Relaxed structures from a DFT study of Pd on Si's site at the perfect screw dislocation in Si (Fd-3m)

They can include metastable forms and reference structures, such as a clean host or a free molecule. Learned potentials proposed many of the starting structures, and made any amorphous part.

The defect in the dipole's cell (PdSi575, charge +2), relaxed in r2SCAN:
576
Lattice="20.3435 -18.8596 1.9249 19.8426 18.8596 -1.9245 0 0 15.3992" pbc="T T T"
Si 28.893 9.815 -0.951
Si 13.281 8.967 -0.701
Si 26.662 9.065 -0.734
Si 13.276 6.61 -0.631
Si 15.501 9.77 -0.557
Si 24.41 13.009 -0.576
Si 17.764 5.876 -0.468
Si 24.448 5.92 -0.537
Si 19.983 6.679 -0.456
Si 19.974 9.039 -0.498
Si 22.195 9.842 -0.539
Si 15.499 12.129 -0.523
Si 22.188 12.203 -0.485
Si 17.717 12.932 -0.446
Si 17.793 3.519 -0.324
Si 17.694 15.289 -0.308
Si 19.904 16.104 -0.288
Si 13.568 -0.451 0.047
Si 15.734 0.362 -0.031
Si 39.037 0.385 0.019
Si 19.836 18.457 -0.033
Si 5.589 0.443 0.084
Si 32.278 0.351 0.085
Si 24.661 -3.501 0.385
Si 13.501 -2.81 0.362
Si 28.982 0.456 0.428
Si 5.483 2.788 0.363
Si 34.528 3.483 0.418
Si 26.886 -2.701 0.528
Si 11.315 -3.699 0.647
Si 32.301 2.691 0.583
Si 7.715 3.513 0.61
Si 11.306 -6.019 0.724
Si 7.709 5.889 0.702
Si 29.152 -6.65 0.822
Si 30.024 6.669 0.856
Si 30.022 9.029 0.928
Si 9.053 -6.685 1.047
Si 9.924 6.658 1.044
Si 9.926 9.023 0.958
Si 31.353 -5.836 1.138
Si 31.327 -3.429 1.194
Si 27.78 3.631 1.227
Si 27.781 5.966 1.154
Si 12.155 9.784 1.169
Si 25.548 9.847 1.235
Si 12.201 2.678 1.346
Si 14.409 5.842 1.336
Si 25.544 12.214 1.301
Si 6.759 -2.662 1.38
Si 16.63 6.642 1.433
Si 23.329 6.703 1.398
Si 16.625 9.001 1.382
Si 23.32 9.063 1.368
Si 18.845 9.803 1.426
Si 14.376 12.916 1.389
Si 4.542 -3.485 1.503
Si 33.574 -2.787 1.534
Si 25.585 2.78 1.519
Si 14.423 3.483 1.488
Si 21.108 5.903 1.474
Si 18.836 12.161 1.473
Si 21.053 12.967 1.462
Si 10.281 -0.547 1.606
Si 18.921 2.736 1.631
Si 21.134 3.543 1.608
Si 21.025 15.323 1.609
Si 25.572 0.421 1.82
Si 16.785 -0.429 1.95
Si 23.388 -0.384 1.897
Si 33.492 -0.445 1.904
Si 2.184 0.416 1.912
Si 12.401 0.355 1.883
Si 18.995 0.384 1.897
Si 35.711 0.37 1.948
Si 6.67 -0.337 2.031
Si 19.149 -16.122 2.197
Si 21.361 -15.307 2.211
Si 21.29 -3.535 2.202
Si 16.833 -2.784 2.185
Si 23.503 -2.725 2.247
Si 21.347 -12.949 2.342
Si 19.095 -6.695 2.341
Si 21.315 -5.891 2.349
Si 14.619 -3.586 2.291
Si 35.659 2.713 2.293
Si 4.356 3.575 2.289
Si 16.884 -12.216 2.388
Si 23.565 -12.146 2.413
Si 16.879 -9.855 2.434
Si 23.569 -9.786 2.442
Si 19.101 -9.054 2.389
Si 14.632 -5.942 2.426
Si 14.66 -13.014 2.484
Si 25.799 -6.623 2.508
Si 10.15 -2.77 2.514
Si 12.415 -9.089 2.631
Si 25.789 -8.979 2.577
Si 12.416 -6.74 2.636
Si 28.055 -3.49 2.571
Si 31.158 3.515 2.602
Si 28.035 -5.858 2.695
Si 8.81 2.87 2.656
Si 31.155 5.872 2.722
Si 8.704 0.564 2.934
Si 28.83 0.579 2.905
Si 28.894 9.83 2.905
Si 7.933 -5.864 3.037
Si 11.057 5.85 3.035
Si 32.499 -6.715 3.072
Si 28.912 2.887 3.11
Si 26.672 6.701 3.14
Si 13.275 9 3.142
Si 26.666 9.063 3.134
Si 7.941 -3.495 3.158
Si 30.261 -2.746 3.193
Si 11.058 3.484 3.181
Si 13.281 6.637 3.217
Si 24.447 5.926 3.319
Si 19.97 9.034 3.349
Si 15.502 9.779 3.291
Si 22.192 9.836 3.308
Si 15.495 12.137 3.325
Si 24.406 12.999 3.263
Si 34.705 -3.588 3.449
Si 24.468 3.57 3.443
Si 17.757 5.869 3.38
Si 19.978 6.674 3.39
Si 22.184 12.196 3.363
Si 17.714 12.938 3.405
Si 3.39 -2.718 3.484
Si 15.564 2.699 3.468
Si 17.781 3.51 3.52
Si 17.69 15.296 3.545
Si 36.918 -2.784 3.556
Si 22.255 2.766 3.551
Si 19.9 16.106 3.567
Si 26.782 -0.338 3.734
Si 3.233 -0.377 3.829
Si 20.119 -0.4 3.843
Si 36.877 -0.431 3.818
Si 15.606 0.356 3.827
Si 22.315 0.413 3.808
Si 13.379 -0.456 3.929
Si 5.399 0.437 3.901
Si 32.512 0.367 3.929
Si 39.079 0.384 3.854
Si 19.828 18.457 3.85
Si 22.489 -16.093 4.111
Si 17.956 -3.565 4.123
Si 20.168 -2.754 4.099
Si 18.032 -15.341 4.156
Si 24.647 -3.485 4.233
Si 13.488 -2.801 4.21
Si 30.401 -0.552 4.186
Si 5.468 2.795 4.215
Si 18.01 -12.983 4.293
Si 24.686 -12.93 4.339
Si 20.23 -12.178 4.277
Si 20.225 -9.818 4.315
Si 15.758 -6.72 4.338
Si 22.445 -6.654 4.297
Si 17.977 -5.922 4.26
Si 34.523 3.494 4.276
Si 15.761 -9.078 4.375
Si 22.447 -9.015 4.354
Si 24.667 -5.848 4.391
Si 26.867 -2.668 4.351
Si 32.302 2.693 4.427
Si 13.545 -12.231 4.454
Si 26.909 -12.148 4.507
Si 13.542 -9.879 4.513
Si 26.912 -9.794 4.516
Si 11.255 -3.524 4.461
Si 7.654 3.685 4.497
Si 11.265 -5.899 4.559
Si 7.667 6.003 4.568
Si 29.151 -6.687 4.68
Si 30.02 6.667 4.707
Si 29.141 -9.044 4.759
Si 9.929 9.02 4.812
Si 30.02 9.027 4.776
Si 9.048 -6.666 4.905
Si 9.92 6.664 4.891
Si 31.402 -6.018 4.999
Si 27.8 5.904 5.038
Si 31.415 -3.699 5.057
Si 27.806 3.539 5.133
Si 12.162 9.762 5.051
Si 25.535 9.866 5.081
Si 6.767 -2.694 5.202
Si 12.211 2.65 5.224
Si 14.406 5.836 5.183
Si 23.32 6.706 5.248
Si 16.624 9 5.231
Si 23.315 9.065 5.218
Si 25.53 12.223 5.151
Si 14.381 12.908 5.249
Si 4.546 -3.502 5.342
Si 14.431 3.471 5.342
Si 21.101 5.906 5.323
Si 16.63 6.639 5.284
Si 18.846 9.803 5.276
Si 18.838 12.164 5.322
Si 21.058 12.97 5.312
Si 33.596 -2.812 5.384
Si 25.582 2.788 5.377
Si 8.682 0.533 5.456
Si 18.911 2.737 5.476
Si 21.124 3.548 5.454
Si 21.032 15.329 5.459
Si 6.562 -0.371 5.738
Si 18.977 0.383 5.719
Si 25.675 0.442 5.657
Si 33.666 -0.458 5.751
Si 16.785 -0.432 5.751
Si 23.457 -0.372 5.751
Si 2.19 0.413 5.816
Si 35.827 0.36 5.801
Si 12.298 0.325 5.877
Si 19.165 -16.124 6.044
Si 16.826 -2.783 6.025
Si 21.375 -15.314 6.059
Si 14.614 -3.589 6.136
Si 21.293 -3.527 6.056
Si 23.508 -2.716 6.104
Si 35.675 2.702 6.132
Si 4.354 3.573 6.146
Si 21.354 -12.956 6.191
Si 16.886 -12.209 6.241
Si 19.102 -9.049 6.241
Si 19.097 -6.69 6.195
Si 21.316 -5.886 6.201
Si 14.666 -13.008 6.344
Si 23.572 -12.155 6.263
Si 16.881 -9.85 6.287
Si 23.567 -9.798 6.291
Si 14.632 -5.945 6.267
Si 25.793 -9.017 6.42
Si 12.408 -6.726 6.439
Si 25.789 -6.655 6.351
Si 28.01 -3.51 6.387
Si 8.816 2.755 6.364
Si 12.409 -9.083 6.456
Si 28.013 -5.875 6.535
Si 10.161 -2.88 6.507
Si 31.125 3.488 6.457
Si 31.137 5.856 6.57
Si 30.364 -0.592 6.678
Si 10.263 -0.574 6.783
Si 28.891 9.822 6.753
Si 7.916 -5.86 6.896
Si 30.258 -2.902 6.901
Si 11.04 5.844 6.881
Si 32.51 -6.749 6.977
Si 7.912 -3.495 7.037
Si 11.026 3.477 7.004
Si 26.653 6.735 6.963
Si 13.282 8.964 7
Si 26.655 9.081 6.969
Si 28.91 2.767 7.062
Si 13.276 6.608 7.069
Si 15.501 9.77 7.145
Si 24.411 13.005 7.124
Si 17.765 5.876 7.232
Si 24.44 5.93 7.165
Si 19.985 6.679 7.244
Si 19.974 9.038 7.202
Si 22.196 9.841 7.161
Si 15.498 12.13 7.181
Si 22.187 12.202 7.216
Si 34.709 -3.597 7.308
Si 3.407 -2.721 7.329
Si 15.582 2.708 7.327
Si 24.453 3.574 7.294
Si 17.715 12.933 7.257
Si 36.915 -2.787 7.417
Si 22.241 2.769 7.396
Si 17.794 3.519 7.376
Si 17.69 15.291 7.399
Si 19.9 16.104 7.417
Si 32.385 0.313 7.611
Si 22.283 0.414 7.627
Si 3.358 -0.377 7.696
Si 13.571 -0.449 7.747
Si 20.08 -0.4 7.678
Si 26.65 -0.379 7.688
Si 36.867 -0.438 7.715
Si 15.739 0.365 7.668
Si 39.053 0.382 7.728
Si 19.823 18.455 7.689
Si 5.584 0.44 7.788
Si 20.156 -2.753 7.945
Si 28.761 0.544 7.937
Si 22.486 -16.092 7.974
Si 18.04 -15.339 8.001
Si 17.944 -3.561 7.971
Si 18.015 -12.983 8.14
Si 20.232 -12.18 8.124
Si 22.44 -6.663 8.147
Si 17.968 -5.92 8.111
Si 24.643 -3.506 8.082
Si 13.503 -2.808 8.062
Si 5.481 2.786 8.065
Si 34.52 3.468 8.108
Si 24.687 -12.931 8.2
Si 20.225 -9.822 8.164
Si 15.754 -9.079 8.226
Si 22.445 -9.021 8.202
Si 15.748 -6.72 8.19
Si 24.66 -5.866 8.236
Si 26.861 -2.704 8.217
Si 32.303 2.644 8.234
Si 13.527 -12.226 8.304
Si 11.316 -3.697 8.347
Si 7.713 3.51 8.311
Si 26.902 -12.132 8.405
Si 13.525 -9.861 8.36
Si 26.907 -9.783 8.393
Si 11.306 -6.016 8.425
Si 7.707 5.884 8.404
Si 29.144 -6.683 8.524
Si 29.142 -9.043 8.61
Si 30.018 6.672 8.558
Si 30.022 9.031 8.629
Si 9.053 -6.68 8.749
Si 9.922 6.651 8.748
Si 9.924 9.014 8.663
Si 31.369 -5.942 8.853
Si 31.367 -3.586 8.911
Si 27.758 3.682 8.942
Si 27.766 6.002 8.87
Si 12.158 9.759 8.885
Si 25.548 9.849 8.944
Si 12.202 2.679 9.047
Si 14.408 5.844 9.039
Si 25.544 12.215 9.004
Si 6.759 -2.663 9.081
Si 16.631 6.642 9.134
Si 23.328 6.705 9.104
Si 16.624 9.001 9.084
Si 23.319 9.065 9.071
Si 18.845 9.803 9.127
Si 14.372 12.914 9.095
Si 4.542 -3.488 9.204
Si 33.575 -2.81 9.229
Si 25.572 2.793 9.219
Si 14.423 3.485 9.189
Si 21.108 5.903 9.178
Si 18.836 12.161 9.175
Si 21.053 12.966 9.163
Si 10.283 -0.546 9.306
Si 18.921 2.736 9.335
Si 21.134 3.544 9.315
Si 21.023 15.322 9.312
Si 25.494 0.434 9.527
Si 33.458 -0.468 9.557
Si 23.334 -0.38 9.605
Si 35.679 0.35 9.638
Si 2.175 0.413 9.625
Si 12.404 0.355 9.583
Si 18.997 0.384 9.606
Si 16.787 -0.428 9.654
Si 6.67 -0.338 9.732
Si 19.154 -16.124 9.899
Si 21.364 -15.309 9.913
Si 21.281 -3.538 9.901
Si 16.834 -2.783 9.887
Si 23.489 -2.723 9.943
Si 21.346 -12.952 10.044
Si 19.091 -6.698 10.042
Si 21.309 -5.894 10.049
Si 14.62 -3.585 9.992
Si 35.648 2.697 9.986
Si 4.354 3.573 9.992
Si 16.881 -12.221 10.086
Si 23.563 -12.151 10.114
Si 16.877 -9.86 10.134
Si 23.563 -9.793 10.142
Si 19.098 -9.057 10.089
Si 14.632 -5.942 10.126
Si 14.658 -13.026 10.18
Si 25.786 -6.639 10.204
Si 28.025 -3.523 10.247
Si 10.151 -2.769 10.215
Si 12.415 -9.088 10.332
Si 25.781 -8.991 10.276
Si 12.416 -6.739 10.336
Si 31.156 3.478 10.27
Si 28.018 -5.881 10.387
Si 28.799 0.54 10.418
Si 8.809 2.869 10.357
Si 31.154 5.844 10.408
Si 8.706 0.563 10.634
Si 28.895 9.83 10.607
Si 7.933 -5.863 10.739
Si 11.057 5.849 10.739
Si 32.504 -6.751 10.797
Si 30.248 -2.843 10.812
Si 28.915 2.839 10.77
Si 26.667 9.066 10.847
Si 7.942 -3.494 10.859
Si 11.058 3.483 10.882
Si 13.281 6.633 10.925
Si 26.674 6.704 10.861
Si 13.275 8.996 10.858
Si 24.448 5.927 11.026
Si 15.501 9.778 10.994
Si 22.192 9.836 11.01
Si 15.493 12.137 11.028
Si 24.407 12.999 10.966
Si 17.758 5.868 11.081
Si 19.978 6.673 11.092
Si 19.97 9.033 11.05
Si 22.185 12.196 11.063
Si 17.712 12.939 11.106
Si 34.693 -3.587 11.158
Si 3.389 -2.719 11.185
Si 15.565 2.699 11.17
Si 17.782 3.509 11.223
Si 24.473 3.57 11.154
Si 17.684 15.298 11.248
Si 36.904 -2.785 11.264
Si 22.26 2.766 11.259
Si 19.895 16.107 11.268
Si 26.781 -0.336 11.378
Si 3.235 -0.378 11.533
Si 36.809 -0.435 11.542
Si 15.607 0.356 11.53
Si 22.317 0.414 11.537
Si 19.818 18.458 11.548
Si 13.38 -0.457 11.63
Si 20.121 -0.399 11.56
Si 32.407 0.317 11.592
Si 5.4 0.437 11.603
Si 39.032 0.379 11.571
Si 30.297 -0.672 11.694
Si 22.487 -16.095 11.815
Si 17.957 -3.566 11.826
Si 20.17 -2.753 11.803
Si 18.022 -15.35 11.854
Si 24.643 -3.484 11.922
Si 13.489 -2.801 11.911
Si 5.469 2.796 11.916
Si 18.005 -12.99 11.992
Si 24.685 -12.931 12.041
Si 20.225 -12.182 11.977
Si 20.223 -9.821 12.016
Si 15.757 -6.724 12.038
Si 22.444 -6.655 11.997
Si 17.976 -5.923 11.961
Si 26.858 -2.658 12.025
Si 34.504 3.474 11.967
Si 13.539 -12.243 12.148
Si 15.758 -9.083 12.075
Si 22.445 -9.016 12.054
Si 24.665 -5.846 12.087
Si 32.284 2.657 12.108
Si 26.907 -12.149 12.209
Si 13.54 -9.888 12.211
Si 26.909 -9.795 12.216
Si 11.255 -3.523 12.161
Si 7.654 3.686 12.197
Si 11.265 -5.898 12.26
Si 7.668 6.005 12.269
Si 29.143 -6.687 12.379
Si 30.028 6.649 12.398
Si 29.137 -9.044 12.46
Si 9.928 9.027 12.514
Si 30.021 9.014 12.471
Si 9.049 -6.666 12.606
Si 9.92 6.669 12.592
Si 31.389 -6.02 12.708
Si 31.378 -3.695 12.74
Si 27.821 5.859 12.737
Si 27.845 3.473 12.829
Si 12.155 9.78 12.76
Si 25.535 9.867 12.788
Si 6.768 -2.693 12.901
Si 12.211 2.648 12.924
Si 14.407 5.832 12.886
Si 16.625 8.999 12.931
Si 23.315 9.064 12.921
Si 25.531 12.224 12.855
Si 4.548 -3.502 13.043
Si 14.43 3.468 13.043
Si 21.102 5.905 13.025
Si 16.63 6.638 12.984
Si 23.321 6.704 12.952
Si 18.847 9.803 12.975
Si 18.84 12.163 13.02
Si 14.377 12.914 12.95
Si 21.059 12.97 13.011
Si 33.561 -2.818 13.088
Si 25.607 2.774 13.078
Si 8.685 0.533 13.155
Si 18.913 2.737 13.179
Si 21.126 3.548 13.158
Si 21.035 15.329 13.155
Si 6.566 -0.37 13.437
Si 18.978 0.383 13.43
Si 25.76 0.431 13.364
Si 33.488 -0.475 13.497
Si 16.785 -0.433 13.456
Si 23.515 -0.371 13.463
Si 35.705 0.344 13.53
Si 2.184 0.415 13.514
Si 12.297 0.324 13.577
Si 19.152 -16.127 13.746
Si 16.827 -2.785 13.727
Si 21.366 -15.316 13.76
Si 14.615 -3.591 13.836
Si 21.303 -3.525 13.758
Si 23.522 -2.716 13.805
Si 35.648 2.694 13.834
Si 4.354 3.577 13.845
Si 21.352 -12.956 13.892
Si 16.878 -12.217 13.938
Si 19.1 -9.051 13.941
Si 19.098 -6.691 13.895
Si 21.319 -5.884 13.902
Si 14.657 -13.023 14.038
Si 23.573 -12.15 13.963
Si 16.878 -9.856 13.986
Si 23.572 -9.789 13.991
Si 25.802 -6.631 14.049
Si 14.632 -5.947 13.966
Si 25.8 -9 14.119
Si 12.407 -6.73 14.138
Si 28.018 -3.452 14.062
Si 8.818 2.756 14.063
Si 12.409 -9.088 14.153
Si 28.031 -5.835 14.234
Si 10.161 -2.881 14.207
Pd 30.417 -0.368 14.18
Si 31.158 3.489 14.156
Si 31.147 5.856 14.268
Si 30.238 -2.699 14.509
Si 10.262 -0.575 14.483
Si 7.917 -5.861 14.596
Si 11.04 5.845 14.579
Si 32.498 -6.722 14.689
Si 7.912 -3.495 14.736
Si 11.026 3.478 14.703
Si 26.666 6.712 14.653
Si 28.983 2.684 14.756
Si 34.694 -3.591 15.007
Si 3.409 -2.719 15.026
Si 15.582 2.705 15.027
Si 24.468 3.562 14.991
Si 36.904 -2.786 15.117
Si 22.253 2.764 15.095
Si 22.315 0.409 15.328
Si 3.364 -0.375 15.388
Si 20.101 -0.4 15.379
Si 26.812 -0.376 15.402
Si 36.841 -0.435 15.403
Si 20.163 -2.753 15.646
Si 22.485 -16.09 15.673
Si 18.021 -15.349 15.7
Si 17.949 -3.56 15.671
Si 18.006 -12.99 15.839
Si 20.226 -12.183 15.822
Si 22.447 -6.659 15.846
Si 17.97 -5.919 15.81
Si 24.69 -12.925 15.899
Si 20.225 -9.823 15.863
Si 15.755 -9.078 15.925
Si 22.447 -9.018 15.901
Si 15.749 -6.72 15.889
Si 24.671 -5.859 15.938
Si 13.533 -12.225 16
Si 26.906 -12.121 16.104
Si 13.527 -9.861 16.059
Si 26.914 -9.768 16.091
Si 29.149 -9.019 16.309
